* Ir (Fm-3m), free-standing 1.35 nm thick (100) film, 7 atomic layers, 300 K, current along [001]: r2SCAN (remark: not checked against measurements) ballistic conductance per unit width 30.5 G₀/nm, G_ballistic/A 1.75 ×10¹⁵ S/m², ballistic conductance per unit area relative to bulk 0.867, conductivity relative to bulk at the same constant relaxation time 0.686
* nickel monosilicide (NiSi) (Pnma), free-standing 1.28 nm thick (100) film, 20 atomic layers, both faces Si-terminated and cut 0.87 Å above the next Ni layer, 300 K, current along [010]: r2SCAN (remark: not checked against measurements) ballistic conductance per unit width for a Fermi level shift of -0.2 eV 10.1 G₀/nm, ballistic conductance per unit width for a Fermi level shift of -0.1 eV 10.0 G₀/nm, ballistic conductance per unit width for a Fermi level shift of +0.1 eV 7.64 G₀/nm, ballistic conductance per unit width for a Fermi level shift of +0.2 eV 8.43 G₀/nm
* Rh (Fm-3m), free-standing 0.94 nm thick (110) film, 7 atomic layers, 300 K, current along [001]: RPBE on rescaled r2SCAN geometries (remark: not checked against measurements; functionals differ widely on its moments) ballistic conductance per unit width for a Fermi level shift of -0.2 eV 18.0 G₀/nm, ballistic conductance per unit width for a Fermi level shift of -0.1 eV 19.6 G₀/nm, ballistic conductance per unit width for a Fermi level shift of +0.1 eV 18.4 G₀/nm, ballistic conductance per unit width for a Fermi level shift of +0.2 eV 18.9 G₀/nm
* RuAl (Pm-3m), free-standing 0.42 nm thick (110) film, 2 atomic layers, 300 K, current along [1-10]: PBEsol + non-self-consistent spin-orbit coupling on rescaled r2SCAN geometries (remark: not checked against measurements) ballistic conductance per unit width for a Fermi level shift of -0.2 eV 5.73 G₀/nm, ballistic conductance per unit width for a Fermi level shift of -0.1 eV 6.36 G₀/nm, ballistic conductance per unit width for a Fermi level shift of +0.1 eV 4.97 G₀/nm, ballistic conductance per unit width for a Fermi level shift of +0.2 eV 4.50 G₀/nm
* rhodium aluminide (RhAl) (Pm-3m), free-standing 1.8 nm thick (111) film, 21 atomic layers, both faces Al-terminated, 300 K, current along [1-21]: PBEsol on rescaled r2SCAN geometries (remark: not checked against measurements) ballistic conductance per unit width 10.6 G₀/nm, G_ballistic/A 0.455 ×10¹⁵ S/m², ballistic conductance per unit area relative to bulk 1.04, conductivity relative to bulk at the same constant relaxation time 0.788
* nickel monoaluminide (NiAl) (Pm-3m), free-standing 0.2 nm thick (110) film, 1 atomic layer, 300 K, current along [1-10]: r2SCAN (remark: not checked against measurements) ballistic conductance per unit width 4.15 G₀/nm, G_ballistic/A 1.59 ×10¹⁵ S/m², ballistic conductance per unit area relative to bulk 1.54, conductivity relative to bulk at the same constant relaxation time 1.90
* molybdenum phosphide (MoP) (P-6m2), free-standing 1.12 nm thick (10-10) film, 8 atomic layers, unlike faces with the top one P-terminated, with 9.7 N atoms/nm² adsorbed in an ordered layer on the top face, 300 K, current along [0001]: r2SCAN (remark: not checked against measurements; the adsorbed layer is unstable against desorbing as molecules) ballistic conductance per unit width for a Fermi level shift of -0.2 eV 10.3 G₀/nm, ballistic conductance per unit width for a Fermi level shift of -0.1 eV 10.3 G₀/nm, ballistic conductance per unit width for a Fermi level shift of +0.1 eV 8.60 G₀/nm, ballistic conductance per unit width for a Fermi level shift of +0.2 eV 8.60 G₀/nm